Simulation summary

amorphous mixed oxide of indium, gallium and zinc in the atomic proportions 1:4:1, Ga atom (neighbours O at 1.88, 1.89 and 1.93 Å; H at 1.53 Å; nearest metal Ga at 2.87 Å; 1.53 Å from the defect) at an O vacancy holding one H (charge -1; as H on metal; the missing O was bonded to 3 Ga; nearest metals Ga at 1.7 Å, Ga at 1.7 Å, Ga at 1.7 Å, Ga at 3.5 Å and Ga at 3.7 Å) | r2SCAN ΔSCF (remark: not checked against measurements; a learned potential made the glass; metals trap two of the electrons, and in HSE06 such forms are almost never as stable as charge +1; without the cell's charged background, about 0.2 eV higher per unit of positive charge) | ΔEB(Ga 2p) with respect to the pristine-film Ga average -0.67 eV
Al2SiO5/GaN(0001) interface, Ga atom (bonded to 4 N at 1.86 to 1.98 Å; 1.9 Å from the defect's centre; 1.7 Å into the GaN from the interface at the N face (000-1) of GaN) at an N dangling bond (backed by three Ga) (charge -1; 1.1 Å into the GaN from the interface at the N face (000-1) of GaN) in a stack | PBEsol ΔSCF on HSE06 geometries (remark: atoms' shifts narrowly missed their lab check; one small model of the interface) | EB(Ga 2p, with defect) − EB(Ga 2p, same atom without defect) -0.93 eV | initial-state term of ΔEB(Ga 2p) relative to the same atom in the defect-free model -0.89 eV | contribution of final-state screening to the gallium 2p XPS shift compared with the same atom without the defect -0.04 eV
Al0.25Ga0.75N coherently grown on (0001)-oriented GaN, Ga atom (bonded to 3 N at 1.91 to 1.93 Å and 1 O at 2.03 Å; bonded to the added O; 1.0 Å into the GaN from the interface at the Ga face (0001) of GaN) at an N vacancy with added O (charge +1; 1.6 Å into the GaN from the interface at the Ga face (0001) of GaN) in a stack | r2SCAN ΔSCF on HSE06 geometries (remark: atoms' shifts narrowly missed their lab check; one small model of the interface; the alloy is an ordered stand-in) | EB(Ga 2p, with defect) − EB(Ga 2p, same atom without defect) 0.89 eV
amorphous mixed oxide of indium, gallium and zinc in the atomic proportions 2:3:1, Ga atom (with a share of the trapped electrons; neighbours O at 1.82, 1.87 and 1.99 Å; nearest metal In at 2.71 Å; 1.54 Å from the defect) at an O vacancy (charge 0; the missing O was bonded to 2 In and 1 Ga; nearest metals Ga at 1.5 Å, In at 1.7 Å, In at 2.5 Å, Ga at 2.8 Å and Zn at 3.1 Å) | r2SCAN ΔSCF (remark: not checked against measurements; a learned potential made the glass) | ΔEB(Ga 2p) with respect to the pristine-film Ga average -0.15 eV
a-In-Ga-O (cation ratio In:Ga = 1:1), Ga atom (neighbours O at 1.83, 1.85 and 1.89 Å; H at 1.65 Å; nearest metal Ga at 3.19 Å; 1.64 Å from the defect) at an O vacancy holding one H (charge +1; as H on metal; the missing O was bonded to 1 In and 2 Ga; nearest metals Ga at 1.6 Å, In at 2.2 Å, Ga at 2.8 Å, In at 3.4 Å and Ga at 3.6 Å) | HSE06 ΔSCF on r2SCAN geometries (remark: not checked against measurements; a learned potential made the glass; includes a lasting rearrangement of the glass; without the cell's charged background, about 0.2 eV higher per unit of positive charge) | ΔEB(Ga 2p) with respect to the pristine-film Ga average 0.57 eV
amorphous In-Ga-Zn oxide (In:Ga:Zn = 1:3:6), metal with a share of the trapped electrons at interstitial H (charge -1; with two electrons trapped on metals) | HSE06 ΔSCF on r2SCAN geometries (remark: not checked against measurements; a learned potential made the glass; without the cell's charged background, about 0.2 eV higher per unit of positive charge; some sites may ionize in a larger cell; some sites include a lasting rearrangement of the glass; most sites are probably less stable than at charge +1) | average Ga 2p binding energy shift for 11 sites occupied by Ga, with respect to the Ga average in the defect-free film -0.57 eV | lowest Ga 2p binding energy shift among 11 Ga sites with respect to the Ga average in the defect-free film -0.98 eV | Ga 2p core-level binding energy shift relative to the Ga average in the defect-free film (maximum over 11 sites where the atom is Ga) -0.33 eV
a-Ga-Zn-O (cation ratio Ga:Zn = 1:5), Ga atom (with a share of the trapped electrons; neighbours O at 1.89, 1.90 and 1.90 Å; nearest metal Zn at 2.42 Å; 1.62 Å from the defect) at an O vacancy (charge 0; the missing O was bonded to 1 Ga and 3 Zn; nearest metals Zn at 1.6 Å, Ga at 1.6 Å, Zn at 2.4 Å, Zn at 2.4 Å and Ga at 3.2 Å) | LAK ΔSCF on r2SCAN geometries (remark: not checked against measurements; a learned potential made the glass) | ΔEB(Ga 2p) with respect to the pristine-film Ga average -0.33 eV
diamond-cubic Ge, N–Ga complex (N_{Ge}–Ga_{Ge}), at the measured lattice, charge 0, atom: Ga with 1 N at 2.18 Å and 3 Ge at 2.48 to 2.49 Å, part of the defect | r2SCAN ΔSCF (remark: such values missed their lab check, which had only other elements; one k-point can split like atoms by about 0.3 eV) | Ga 2p XPS chemical shift vs. Ga on the Ge site (q = -1) 0.80 eV | initial-state Ga 2p binding-energy shift with respect to the Ga_Ge defect with charge -1 0.62 eV | final-state component of the Ga 2p CLS (vs. Ga_Ge with q = -1) 0.18 eV
a-InGaZnO4 at a low density of 4.75 g/cm³, Ga atom (neighbours O at 1.86, 1.89 and 1.90 Å; H at 1.57 Å; nearest metal In at 3.00 Å; 1.57 Å from the defect) at an O vacancy holding one H (charge -1; as H on metal; the missing O was bonded to 2 In, 1 Ga and 1 Zn; nearest metals In at 1.7 Å, Ga at 2.0 Å, In at 2.4 Å, Zn at 2.7 Å and Zn at 3.4 Å) | HSE06 ΔSCF on r2SCAN geometries (remark: not checked against measurements; a learned potential made the glass; it may ionize in a larger cell; metals trap two of the electrons, and in HSE06 such forms are almost never as stable as charge +1; without the cell's charged background, about 0.2 eV higher per unit of positive charge) | ΔEB(Ga 2p) with respect to the pristine-film Ga average 0.09 eV
amorphous Ga-Zn oxide (Ga:Zn = 1:1), Ga atom (neighbours O at 1.82, 1.84, 1.85 and 1.86 Å; nearest metal Ga at 2.80 Å; 2.42 Å from the defect) at interstitial H (charge +1; as a hydroxyl; nearest metals Ga at 2.4 Å, Zn at 2.6 Å, Ga at 2.7 Å, Zn at 2.9 Å and Ga at 3.1 Å) | HSE06 ΔSCF on r2SCAN geometries (remark: not checked against measurements; a learned potential made the glass; without the cell's charged background, about 0.2 eV higher per unit of positive charge) | ΔEB(Ga 2p) with respect to the pristine-film Ga average 0.10 eV
amorphous In-Ga oxide (In:Ga = 1:2), Ga atom (with a share of the trapped electrons; neighbours O at 1.87, 1.88 and 1.90 Å; nearest metal In at 2.51 Å; 2.92 Å from the defect) at an O vacancy holding one H (charge -1; as H on metal; the missing O was bonded to 3 Ga; nearest metals Ga at 1.6 Å, Ga at 2.1 Å, Ga at 2.9 Å, In at 3.1 Å and In at 3.4 Å) | HSE06 ΔSCF on r2SCAN geometries (remark: not checked against measurements; a learned potential made the glass; metals trap two of the electrons, and in HSE06 such forms are almost never as stable as charge +1; includes a lasting rearrangement of the glass; without the cell's charged background, about 0.2 eV higher per unit of positive charge) | ΔEB(Ga 2p) with respect to the pristine-film Ga average -0.07 eV
amorphous mixed oxide of indium, gallium and zinc in the atomic proportions 1:1:4, Ga atom (neighbours O at 1.83, 1.85 and 1.88 Å; H at 1.63 Å; nearest metal Zn at 2.96 Å; 1.63 Å from the defect) at an O vacancy holding two H (charge +2; as one H on metal and a hydroxyl; the missing O was bonded to 1 In, 1 Ga and 2 Zn; nearest metals Ga at 1.9 Å, Zn at 2.0 Å, In at 2.6 Å, Ga at 3.3 Å and Zn at 3.5 Å) | r2SCAN ΔSCF (remark: not checked against measurements; a learned potential made the glass; the structure isn't a minimum in HSE06; without the cell's charged background, about 0.2 eV higher per unit of positive charge) | ΔEB(Ga 2p) with respect to the pristine-film Ga average 0.42 eV
amorphous mixed oxide of indium, gallium and zinc in the atomic proportions 3:2:1, Ga atom (with a share of the trapped electrons; neighbours O at 1.81, 1.88 and 1.89 Å; nearest metal Zn at 2.70 Å; 3.35 Å from the defect) at interstitial H (charge -1; as a hydroxyl; nearest metals Zn at 2.2 Å, Zn at 2.4 Å, Zn at 2.5 Å, In at 3.0 Å and In at 3.1 Å) | HSE06 ΔSCF on r2SCAN geometries (remark: not checked against measurements; a learned potential made the glass; the structure isn't a minimum in HSE06; it may ionize in a larger cell; metals trap two of the electrons, and in HSE06 such forms are almost never as stable as charge +1; without the cell's charged background, about 0.2 eV higher per unit of positive charge) | ΔEB(Ga 2p) with respect to the pristine-film Ga average -0.49 eV
amorphous mixed oxide of indium, gallium and zinc in the atomic proportions 1:2:1, Ga atom (neighbours O at 1.90, 1.91, 1.94 and 2.12 Å; H at 1.58 Å; nearest metal Zn at 2.90 Å; 1.58 Å from the defect) at an O vacancy with one H 3.5 Å away (charge -1; as H on metal; the missing O was bonded to 1 In and 2 Ga; the metals nearest to the vacant site are In at 1.5 Å, Ga at 1.7 Å, In at 2.6 Å, Ga at 2.9 Å and Ga at 3.2 Å) | LAK ΔSCF on r2SCAN geometries (remark: not checked against measurements; a learned potential made the glass; metals trap two of the electrons, and in HSE06 such forms are almost never as stable as charge +1; without the cell's charged background, about 0.2 eV higher per unit of positive charge) | ΔEB(Ga 2p) with respect to the pristine-film Ga average -0.76 eV
wurtzite AlN in P6_3mc, Li–Ga complex (Li_{Al}–Ga_{Al}), charge -2, atom: Ga with 4 N at 1.88 to 1.98 Å, part of the defect | HSE06 ΔSCF on r2SCAN geometries (remark: such values missed their lab check, which had only other elements) | Ga 2p XPS chemical shift vs. Ga on the Al site (q = 0) -1.17 eV
a-In-Ga-O (cation ratio In:Ga = 2:1), Ga atom (with a share of the trapped electrons; neighbours O at 1.86, 1.87 and 1.99 Å; nearest metal In at 2.64 Å; 4.09 Å from the defect) at interstitial H (charge -1; as a hydroxyl; nearest metals In at 2.5 Å, Ga at 2.6 Å, In at 2.6 Å, In at 2.7 Å and In at 3.3 Å) | r2SCAN ΔSCF (remark: not checked against measurements; a learned potential made the glass; metals trap two of the electrons, and in HSE06 such forms are almost never as stable as charge +1; without the cell's charged background, about 0.2 eV higher per unit of positive charge) | ΔEB(Ga 2p) with respect to the pristine-film Ga average -0.87 eV
zincblende GaP, Ga-site Ru (Ru_{Ga}), charge +1, atom: Ga with 4 P at 2.35 to 2.41 Å, 3.8 Å from the defect | PBEsol ΔSCF on r2SCAN geometries (remark: such values missed their lab check, which had only other elements; one k-point can split like atoms by about 0.3 eV) | Ga 2p binding energy shift with respect to the pristine bulk 0.18 eV
α-quartz SiO2 in P3221, Ga on Si's site next to interstitial Li, charge 0, atom: Ga with 4 O at 1.78 to 1.86 Å, part of the defect | r2SCAN ΔSCF (remark: such values missed their lab check, which had only other elements) | Ga 2p XPS chemical shift vs. Ga on the Si site (q = -1) 1.36 eV | initial-state Ga 2p binding-energy shift with respect to the Ga_Si defect with charge -1 1.37 eV | final-state component of the Ga 2p CLS (vs. Ga_Si with q = -1) -0.01 eV
Al0.25Ga0.75N with SiO2 films on its polar faces, Ga atom (bonded to 4 N at 1.95 to 1.97 Å; 3.5 Å from the defect's centre; 3.9 Å into the Al0.25Ga0.75N from the interface at the N face (000-1) of Al0.25Ga0.75N) at interstitial H (charge +1; 5.1 Å into the Al0.25Ga0.75N from the interface at the N face (000-1) of Al0.25Ga0.75N) in a stack | HSE06 ΔSCF (remark: atoms' shifts narrowly missed their lab check; one small model of the interface) | Ga 2p core-level shift relative to the mean binding energy inside defect-free Al0.25Ga0.75N 0.39 eV
amorphous SiO2 on an amorphous InGaZnO4 substrate (structural model 2), Ga atom (bonded to 3 O at 1.82 to 1.96 Å and 1 N at 1.91 Å; bonded to the added N; 4.1 Å into the amorphous InGaZnO4 from the interface) at an O vacancy with added N (charge +1; 2.2 Å into the amorphous InGaZnO4 from the interface) in a stack | r2SCAN ΔSCF on HSE06 geometries (remark: atoms' shifts narrowly missed their lab check; one small model of the interface; includes a wider rearrangement of the stack; atoms move off their sites) | ΔEB(Ga 2p) referenced to the average line position inside the a-InGaZnO4 layer without the defect 0.34 eV
a-Ga-Zn-O (cation ratio Ga:Zn = 5:1), Ga atom (with a share of the trapped electrons; neighbours O at 1.86, 1.87 and 1.94 Å; nearest metal Ga at 2.41 Å; 3.94 Å from the defect) at interstitial H (charge -1; as a hydroxyl; nearest metals Ga at 2.4 Å, Ga at 2.5 Å, Ga at 2.6 Å, Ga at 3.1 Å and Ga at 3.2 Å) | r2SCAN ΔSCF (remark: not checked against measurements; a learned potential made the glass; metals trap two of the electrons; includes a lasting rearrangement of the glass; without the cell's charged background, about 0.2 eV higher per unit of positive charge) | ΔEB(Ga 2p) with respect to the pristine-film Ga average -0.32 eV
HfO2/GaN(0001) interface, Ga atom (bonded to 3 N at 2.05 to 2.08 Å and 1 Hf at 2.96 Å; 3.8 Å from the defect's centre; 0.6 Å into the GaN from the interface at the Ga face (0001) of GaN) at an O vacancy (charge 0; 2.5 Å into the amorphous HfO2 from the interface at the Ga face (0001) of GaN) in a stack | r2SCAN ΔSCF on HSE06 geometries (remark: atoms' shifts narrowly missed their lab check; one small model of the interface; atoms move off their sites) | EB(Ga 2p, with defect) − EB(Ga 2p, same atom without defect) -1.15 eV
a-Ga-Zn-O (cation ratio Ga:Zn = 1:2), metal with a share of the trapped electrons at an O vacancy holding one H (charge -1; with two electrons trapped on metals) | r2SCAN ΔSCF (remark: not checked against measurements; a learned potential made the glass; without the cell's charged background, about 0.2 eV higher per unit of positive charge; some sites may ionize in a larger cell; some sites include a lasting rearrangement of the glass; most sites are probably less stable than at charge +1) | average Ga 2p binding energy shift for 18 sites occupied by Ga, with respect to the Ga average in the defect-free film -0.55 eV | lowest Ga 2p binding energy shift among 18 Ga sites with respect to the Ga average in the defect-free film -1.09 eV | Ga 2p core-level binding energy shift relative to the Ga average in the defect-free film (maximum over 18 sites where the atom is Ga) 0.10 eV | average Zn 2p binding energy shift for 25 sites occupied by Zn, with respect to the Zn average in the defect-free film -0.09 eV | lowest Zn 2p binding energy shift among 25 Zn sites with respect to the Zn average in the defect-free film -0.61 eV | Zn 2p core-level binding energy shift relative to the Zn average in the defect-free film (maximum over 25 sites where the atom is Zn) 0.53 eV
amorphous Al2O3/amorphous InGa3Zn2O8 heterostructure, Ga atom (bonded to 3 O at 2.00 to 2.21 Å; 1.8 Å from the defect's centre; 0.9 Å into the amorphous Al2O3 from the interface) at an O vacancy (charge 0; 1.9 Å into the amorphous Al2O3 from the interface) in a stack | HSE06 ΔSCF (remark: atoms' shifts narrowly missed their lab check; one small model of the interface; includes this model's interface dipole) | ΔEB(Ga 2p) referenced to the average line position inside the a-InGa3Zn2O8 layer without the defect -0.53 eV
rocksalt MgO, Ga–B complex (Ga_{Mg}–B_{Mg}), charge +2, atom: Ga with 6 O at 1.98 to 2.10 Å, part of the defect | PBEsol ΔSCF on r2SCAN geometries (remark: such values missed their lab check, which had only other elements) | Ga 2p XPS chemical shift vs. Ga on the Mg site (q = +1) 0.06 eV